Simulation summary

1. LiAgTa2O6 (R3, rhombohedral), neutral Ta vacancy defect (VTa) (site 2 of 2), 40-atom cell: PBE net spin magnetic moment per cell 1 Bohr magnetons, maximum site-projected spin moment 0.301 Bohr magnetons